First-principles data

Task: estimate the LAK on r2SCAN geometries result for a Zn atom (bonded to 4 O at 1.94 to 2.05 Å) (the higher in coupling of 2 such) in amorphous In-Ga-Zn oxide (In:Ga:Zn = 5:1:6) (defect-free, quenched sample 6) (remark: such values missed their lab check; a learned potential made the glass).
Answer: quadrupole coupling C_Q of ⁶⁷Zn 21.0 MHz

Task: estimate the LAK on r2SCAN geometries result for a Zn atom (bonded to 4 O at 1.90 to 2.09 Å) in Ga-Zn-O in the amorphous phase (Ga:Zn at. ratio 1:2) (quenched structure 7, no defects) (remark: such values missed their lab check; a learned potential made the glass).
Answer: quadrupole coupling C_Q of ⁶⁷Zn 37.2 MHz

Q: What does LAK on r2SCAN geometries give for a Zn atom (bonded to 5 O at 1.99 to 2.21 Å) in In-Zn-O in the amorphous phase (In:Zn at. ratio 1:2) (quenched structure 7, no defects) (remark: such values missed their lab check; a learned potential made the glass)?
A: The quadrupole coupling C_Q of ⁶⁷Zn is 12.0 MHz.

Task: estimate the r²SCAN result for a Zn atom (bonded to 4 O; 3.86 Å from the defect) at an O vacancy holding two H (charge +2; as one H on metal and a hydroxyl; the missing O was bonded to 4 Zn; nearest metals Zn at 1.9 Å, Zn at 1.9 Å, Zn at 2.3 Å, Zn at 2.9 Å and Zn at 3.1 Å) in Ga-Zn-O in the amorphous phase (Ga:Zn at. ratio 1:5) (remark: such values missed their lab check; a learned potential made the glass).
Answer: quadrupole coupling C_Q of ⁶⁷Zn 20.5 MHz and field-gradient asymmetry η 0.73

Task: estimate the r²SCAN result for a Zn atom (bonded to 3 O and 1 H; to 4 O without the defect; 1.67 Å from the defect) at interstitial H (charge -1; as H on metal; nearest metals Zn at 1.6 Å, Zn at 1.7 Å, Zn at 2.9 Å, Zn at 3.2 Å and Zn at 3.2 Å) in In-Zn-O in the amorphous phase (In:Zn at. ratio 1:5) (remark: such values missed their lab check; a learned potential made the glass; usually not the lowest form at this charge; includes a lasting rearrangement of the glass).
Answer: quadrupole coupling C_Q of ⁶⁷Zn -14.7 MHz and field-gradient asymmetry η 0.64

Q: What does LAK on r2SCAN geometries give for a Zn atom (bonded to 4 O; 3.56 Å from the defect) at an O vacancy holding two H (charge 0; as two H on metals; the missing O was bonded to 4 Zn; nearest metals Zn at 1.7 Å, Zn at 2.0 Å, Zn at 2.5 Å, Zn at 3.1 Å and Zn at 3.4 Å) in amorphous In-Zn oxide (In:Zn = 1:3) (remark: such values missed their lab check; a learned potential made the glass; includes a lasting rearrangement of the glass)?
A: The quadrupole coupling C_Q of ⁶⁷Zn is -18.6 MHz.

Task: estimate the LAK on r2SCAN geometries result for a Zn atom (bonded to 4 O; 3.47 Å from the defect) at an O vacancy (charge +2; the missing O was bonded to 2 In and 2 Zn; nearest metals Zn at 2.1 Å, In at 2.3 Å, In at 2.3 Å, Zn at 2.4 Å and Zn at 3.5 Å) in a-In–Ga–Zn–O with cation ratio In:Ga:Zn = 2:1:3 (remark: such values missed their lab check; a learned potential made the glass).
Answer: quadrupole coupling C_Q of ⁶⁷Zn 34.3 MHz

Q: What does LAK on r2SCAN geometries give for a Zn atom (bonded to 4 O; 3.51 Å from the defect) at interstitial H (charge -1; as H on metal; nearest metals Ga at 1.6 Å, Zn at 2.2 Å, Ga at 2.5 Å, Zn at 2.9 Å and Zn at 3.0 Å) in Ga-Zn-O in the amorphous phase (Ga:Zn at. ratio 1:1) (remark: such values missed their lab check; a learned potential made the glass; usually not the lowest form at this charge)?
A: The quadrupole coupling C_Q of ⁶⁷Zn is -29.7 MHz.

Q: What does HSE06 on r2SCAN geometries give for a Zn atom (neighbours O at 1.94, 1.98 and 1.98 Å; H at 1.62 Å; nearest metal Zn at 2.78 Å; 1.62 Å from the defect) at an O vacancy holding one H (charge -1; as H on metal; the missing O was bonded to 1 Ga and 3 Zn; nearest metals Zn at 1.7 Å, Ga at 1.8 Å, Zn at 2.1 Å, Zn at 2.1 Å and Ga at 3.4 Å) in a-In–Ga–Zn–O with cation ratio In:Ga:Zn = 1:3:6 (remark: such values missed their lab check; a learned potential made the glass; it may ionize in a larger cell; metals trap two of the electrons, and in HSE06 such forms are almost never as stable as charge +1)?
A: The quadrupole coupling C_Q of ⁶⁷Zn is 13.9 MHz and the field-gradient asymmetry η is 0.31.